DFT results

Q: What does PET-OMat-S (machine-learned potential) give for the Mn-Fe-Pt compound Mn3FePt4 (P4/mmm) (remark: not the ground state)?
A: The polycrystalline shear modulus in the Voigt-Reuss-Hill approximation is 74.57 GPa, the Young's modulus (Voigt–Reuss–Hill average) is 194.4 GPa, the C11 is 271.6 GPa, the C12 is 85.92 GPa, the C13 is 131.9 GPa and the C33 is 241.7 GPa.

Task: estimate the PET-OMat-S (machine-learned potential) result for Ca2MgSe3 (Immm).
Answer: polycrystalline shear modulus in the Voigt-Reuss-Hill approximation 32.20 GPa, Young's modulus (Voigt–Reuss–Hill average) 79.65 GPa, VRH Poisson's ratio 0.237, polycrystalline longitudinal sound velocity 4.941 km/s, polycrystalline shear wave velocity 2.901 km/s and Debye temperature from elastic wave velocities 328.8 K

Task: estimate the MACE-MPA-0 (machine-learned potential) result for CdIn2GeAs4 (I-42m).
Answer: polycrystalline shear modulus in the Voigt-Reuss-Hill approximation 20.14 GPa, Young's modulus (Voigt–Reuss–Hill average) 53.53 GPa, C11 71.14 GPa, C12 45.55 GPa, C13 43.89 GPa and C33 62.55 GPa

Task: estimate the DFT-PBEsol result for La3AuO6 (P2/m).
Answer: polycrystalline shear modulus in the Voigt-Reuss-Hill approximation 47.70 GPa, Young's modulus (Voigt–Reuss–Hill average) 126.8 GPa, VRH Poisson's ratio 0.330, polycrystalline longitudinal sound velocity 4.908 km/s and polycrystalline shear wave velocity 2.474 km/s

Q: What does DFT-HSE06 give for SrAg6Si2 (P4/mmm) (on the lattice of CaAg6Si2) (remark: doubtful)?
A: The polycrystalline shear modulus in the Voigt-Reuss-Hill approximation is 39.12 GPa, the Young's modulus (Voigt–Reuss–Hill average) is 102.8 GPa, the C12 is 59.10 GPa, the C33 is 133.4 GPa, the VRH Poisson's ratio is 0.314 and the polycrystalline longitudinal sound velocity is 4.295 km/s.

Q: What does DFT-PBEsol give for potassium lithium tungstate (I-4)?
A: The polycrystalline shear modulus in the Voigt-Reuss-Hill approximation is 5.00 GPa, the Young's modulus (Voigt–Reuss–Hill average) is 14.07 GPa, the C11 is 34.71 GPa, the C12 is 21.53 GPa and the C13 is 22.00 GPa.

Task: estimate the PET-OMAD-S (machine-learned potential) result for monoclinic RbCN (Cc) (pressure: 0.5 GPa).
Answer: polycrystalline shear modulus in the Voigt-Reuss-Hill approximation 4.70 GPa, Young's modulus (Voigt–Reuss–Hill average) 12.85 GPa, VRH Poisson's ratio 0.368, polycrystalline longitudinal sound velocity 3.014 km/s, polycrystalline shear wave velocity 1.377 km/s and Debye temperature from elastic wave velocities 158.2 K

Task: estimate the PET-OMAD-S (machine-learned potential) result for Sc4IrCu2Zn (R-3m).
Answer: polycrystalline shear modulus in the Voigt-Reuss-Hill approximation 45.56 GPa, Young's modulus (Voigt–Reuss–Hill average) 119.0 GPa, C11 174.1 GPa, C12 72.50 GPa, C13 57.77 GPa and C33 194.1 GPa

Task: estimate the MACE-MPA-0 (machine-learned potential) result for tantalum titanium gallium carbide (Ta5TiGa2C2) (Amm2).
Answer: polycrystalline shear modulus in the Voigt-Reuss-Hill approximation 87.55 GPa, Young's modulus (Voigt–Reuss–Hill average) 230.1 GPa, VRH Poisson's ratio 0.314, polycrystalline longitudinal sound velocity 5.025 km/s, polycrystalline shear wave velocity 2.617 km/s and Debye temperature from elastic wave velocities 357.5 K

Task: estimate the SevenNet-0 (machine-learned potential) result for BaPdPO6 (P312).
Answer: polycrystalline shear modulus in the Voigt-Reuss-Hill approximation 35.62 GPa, Young's modulus (Voigt–Reuss–Hill average) 95.05 GPa, C11 181.4 GPa, C12 110.5 GPa, C13 51.64 GPa and C33 116.7 GPa

Q: What does PET-OMat-S (machine-learned potential) give for calcium indium vanadium fluoride (CaInVF6) (P312)?
A: The polycrystalline shear modulus in the Voigt-Reuss-Hill approximation is 10.97 GPa, the Young's modulus (Voigt–Reuss–Hill average) is 29.04 GPa, the C11 is 62.68 GPa, the C12 is 37.77 GPa, the C13 is 16.73 GPa and the C33 is 23.71 GPa.

Task: estimate the PET-OMat-S (machine-learned potential) result for hafnium manganese nitride (Hf2Mn2N) (Cmmm) (using the Hf2Ti2N cell parameters).
Answer: polycrystalline shear modulus in the Voigt-Reuss-Hill approximation 61.35 GPa, Young's modulus (Voigt–Reuss–Hill average) 145.4 GPa, VRH Poisson's ratio 0.185, polycrystalline longitudinal sound velocity 4.067 km/s, polycrystalline shear wave velocity 2.528 km/s and Debye temperature from elastic wave velocities 325.0 K

Task: estimate the PET-OMAD-S (machine-learned potential) result for the Ti-W-Ir compound Ti5W4Ir (P4/mmm).
Answer: polycrystalline shear modulus in the Voigt-Reuss-Hill approximation 40.39 GPa, Young's modulus (Voigt–Reuss–Hill average) 113.1 GPa, C11 229.1 GPa, C12 182.6 GPa, C13 158.7 GPa and C33 247.9 GPa

Task: estimate the MACE-MPA-0 (machine-learned potential) result for palladium silver germanide (Pd8AgGe2) (C2/m).
Answer: polycrystalline shear modulus in the Voigt-Reuss-Hill approximation 38.78 GPa, Young's modulus (Voigt–Reuss–Hill average) 105.9 GPa, VRH Poisson's ratio 0.365, polycrystalline longitudinal sound velocity 4.143 km/s, polycrystalline shear wave velocity 1.911 km/s and Debye temperature from elastic wave velocities 256.0 K

Q: What does DFT-PBEsol give for In3AlGa2P3Sb3 (P31m) (using the In3AlGa2As3Sb3 cell parameters)?
A: The polycrystalline shear modulus in the Voigt-Reuss-Hill approximation is 29.07 GPa, the Young's modulus (Voigt–Reuss–Hill average) is 71.75 GPa, the C11 is 87.56 GPa, the C12 is 28.17 GPa, the C13 is 17.44 GPa and the C33 is 103.3 GPa.

Task: estimate the PET-MAD-S 1.6 (machine-learned potential) result for the Pt-Au-Sn compound Pt3AuSn8 (R-3).
Answer: polycrystalline shear modulus in the Voigt-Reuss-Hill approximation 9.50 GPa, Young's modulus (Voigt–Reuss–Hill average) 27.51 GPa, C11 105.7 GPa, C12 79.48 GPa, C13 81.40 GPa and C33 109.9 GPa